First-principles data

1. methylated amorphous SiO2 (a model of SiOCH), with 2.8 Si-CH3 and 1.4 OH per nm², HfCl4 adsorbed on a full inhibitor layer of (dimethylamino)trimethylsilane (bound by SiMe3(NMe2) + H* → SiC3H9* + C2H7N; 0.7 per nm²), 1.45 nm² cell: rev-vdW-DF2//r2SCAN+rVV10 (remark: not checked against measurements; one patch of a glass that a learned potential made; the slab may have a lower form) molecular E_ads, negative for exothermic adsorption -0.41 eV
2. unmodified (-111) face of monoclinic-phase HfO2, etch step CH2F2(g) → CH2F (on 1 Hf and 1 O) + F (on 1 Hf) (CH2F2 breaking its C-F bond), cell area 1.31 nm²: ωB97M-V//r2SCAN+rVV10 (remark: not checked against measurements) activation energy from the adsorbed state 1.45 eV, saddle-point energy relative to the separated reactants 0.56 eV, reverse reaction barrier 2.88 eV, Ea,overall (largest rise from any state to a later one) 1.45 eV
3. HF attack on an InCl2(H2O)-PH2 cluster representing InP with In–P bond rupture in aqueous medium, 3 addl. explicit H2O, 1 M etchant, alt. path (not lowest found), ligand association at the metal first: ωB97M-V/C-PCM//B3LYP-D4 (remark: this method missed its lab check; rough, as a constrained structure stands in for a saddle; the metal has fewer neighbors than in many solids, so may react far more easily than its film; the metal may hold too few waters; ωB97M-V's barriers on metals are below measured ones) overall free-energy barrier ΔG‡ (25 °C, largest climb from the reactants or any earlier minimum) 70.5 kJ/mol
4. InGaZnO4 (IGZO) (P2/m, no. 10), H_i–F_i center, Ga and Zn ordered in rows, charge 0, C1 symmetry, local vibrational mode: the 6th highest of 6: r2SCAN meta-GGA (remark: its lab check passed, but had no case like this) harmonic vibrational frequency 756 cm^-1, harmonic frequency with the defect's H replaced by D 710 cm^-1, ω_harm (¹⁶O→¹⁸O, one O at 0.97 Å from defect H) 726 cm^-1
5. clean (111) surface of copper, reaction SiMe2(nBu)(NMe2) → C8H20NSi* + H* (by C-H scission; SiMe2(nBu)(NMe2) = butyl(dimethylamino)dimethylsilane), supercell area of 1.48 nm²: r2SCAN+rVV10 dTS(C–H) of the bond cleaved in the reaction 1.68 angstrom, lower bound on the saddle-point imaginary frequency 988 cm^-1, ΔZPE‡ relative to the separated reactants -0.17 eV
6. cyclo[C(CH2CH3)CH2CH2CHCH] adsorbed on Al/Ir-terminated IrAl(110): RPBE//rev-vdW-DF2 (remark: the same calculation in rev-vdW-DF2 missed its lab check) energy of formation from CH4(g) and H2(g) 7.46 eV
7. wurtzite AlN alloyed with Mg and Ta at 8.33% and 4.17% of the cation sites, respectively, fully relaxed, single Al42Mg4Ta2N48 SQS, single domain: r2SCAN+rVV10 clamped-ion e33 -0.45 C/m², internal-strain term of e33 2.16 C/m², elastic stiffness coefficient C33, clamped-ion contribution 446 GPa
8. bare Mo(110), reaction HfCpCl3 → Hf(C5H5)Cl2* + Cl* (HfCpCl3 = trichloro(cyclopentadienyl)hafnium), 1.12 nm² cell: rev-vdW-DF2//r2SCAN+rVV10 (remark: not checked against measurements) E(adsorbed products) − E(separated reactants) -3.13 eV